r2SCAN run on (001) ScZrCu₂As₃ surface [P2₁/m] finished: E_surf = 0.62 J/m^2
r2SCAN run on BaLaMgAsO₆ [F4̄3m] finished: magnetic moment per atom = 0.00 μB/atom
HSE06 run on Na₅WSbSe₈ [Pnc2] finished: theoretical bandgap energy = 1.85 eV
r2SCAN run on MgSc4Al6O16 [C2] finished: volume per atom = 10.6 Å3/atom
r2SCAN+D4 run on GaTa₅₂Se₂₇ [I4] finished: ΔHf = -0.48 eV atom⁻¹
HSE06 run on InSiAsO₆ [P312] finished: theoretical bandgap energy = 4.61 eV
r2SCAN run on Ti₁₁B₁₀ [Cmmm] finished: ΔHf = -0.83 eV atom⁻¹
HSE06 with spin-orbit coupling run on Ba₄Bi₂S₇ [R3̄m] finished: difference between the direct and fundamental band gaps (HSE06+SOC) = 0.00 eV, spin–orbit lowering of the HSE06 gap Eg = 0.52 eV
r2SCAN run on VRe₂C₂ [P6₃/mmc] finished: ΔHf = -0.19 eV atom⁻¹
r2SCAN run on (100) NiGa₂ surface [I4/mmm], spin-restricted finished: E_surf = 1.40 J/m^2
the study of adsorption in HSE06+D4 (starting from r2SCAN+rVV10's structures) run on (010) Mg₂HfTe₄ surface [Cmmm], slab: large finished: E_ads of CO (HSE06+D4) = -0.89 eV
HSE06, as a correction to r2SCAN run on (001) praseodymium pyrosilicate surface [P1̄], against: SiC (remark: 4f levels left out) finished: ionisation potential at the HSE06 level = 7.74 eV, electron affinity (EA) from the HSE06 hybrid functional = 1.38 eV
r2SCAN+rVV10 run on Cs2Se2 [Immm] finished: magnetic moment per atom = 0.00 μB/atom
r2SCAN+rVV10 run on SnGe3Te4 [R3m] finished: magnetic moment per atom = 0.00 μB/atom
r2SCAN+rVV10, against HSE06's band edges run on Al₄Sb₃As [Pmn2₁], hydrogen interstitial (Hᵢ) finished: donor ionization energy = 1.27 eV, acceptor level above the VBM = 0.44 eV, depth of the defect's deepest level from the nearer band edge = 0.44 eV, formation energy of interstitial H⁺ with the Fermi level at the valence band maximum = 1.45 eV
r2SCAN+rVV10 run on K₂Sn₂O₃ [I2₁3] finished: density ρ = 4.26 g/cc, crystal binding energy relative to isolated atoms = 4.11 eV atom⁻¹ [lab value: K2Sn2O3 (rhombohedral, R-3m): density 3.98 g/cm³]
r2SCAN run on Mo₂Ni₃Si Laves phase finished: incompressibility = 263 GPa
HSE06+D3 run on B₃As₂P [Cmc2₁] finished: theoretical Eg^dir = 1.74 eV, theoretical electronic band gap Eg with SOC included = 1.69 eV, density ρ = 4.72 g/cc, E_hull (compound itself excluded from the hull) = 12 meV/atom
HSE06 run on La₄Nd₂O₉ [P3̄m1] (remark: 4f levels left out) finished: theoretical bandgap energy = 5.29 eV
r2SCAN run on W₃Ge [P4/mmm] finished: theoretical bandgap energy = 0.00 eV
r2SCAN run on silicon(IV) selenide [I4̄2d] finished: density ρ = 3.89 g/cc, E_hull (compound itself excluded from the hull) = 17 meV/atom, crystal binding energy relative to isolated atoms = 3.75 eV atom⁻¹ [lab value: SiSe2 (Ibam): density 3.65 g/cm³; SiSe2 (phase not stated): cohesive energy 3.61 eV per atom (heats of formation)]
r2SCAN+rVV10 run on (010) cadmium silicon diphosphide surface [Pca2₁] finished: E_surf = 0.85 J/m^2
BEEF-vdW against the same structure relaxed again run on Zr5Ge4 [P63/mcm], compare: structure finished: BEEF-vdW energy difference, this structure minus the lower one in its trial report = 26 meV/atom
r2SCAN run on (111) Pt₂GeSi surface [P2₁/m] finished: E_surf = 1.16 J/m^2
PBEsol run on PaSnGe [Cmcm] finished: shear elastic modulus = 38 GPa, Young modulus = 101 GPa
r2SCAN run on Na₂ZnNiO₄ [P2/c], element: O finished: O vacancy formation energy E_vac at the surface = 1.26 eV
HSE06 run on Ag₂MnSiSe₄ [Pmn2₁] finished: theoretical Eg^dir = 2.01 eV, theoretical electronic band gap Eg with SOC included = 2.00 eV
r2SCAN run on ThPdSn [Pnma] finished: volume per atom = 23.7 Å3/atom
r2SCAN run on Ca₈Mn₁₅BeP₁₆ [P3m1] finished: ΔHf = -0.97 eV atom⁻¹
r2SCAN run on LiBaH3 [Pm-3m] finished: density ρ = 3.83 g/cc, E_hull (compound itself excluded from the hull) = -58 meV/atom, crystal binding energy relative to isolated atoms = 2.75 eV atom⁻¹ [lab value: density 3.756 g/cm³ (perovskite, X-ray powder diffraction)]
HSE06 run on Cs₂TiGeO₅ [R3] finished: theoretical Eg^dir = 5.53 eV, theoretical electronic band gap Eg with SOC included = 5.39 eV
r2SCAN run on (201) Zr₆GeSi surface [P4̄] finished: E_surf = 1.96 J/m^2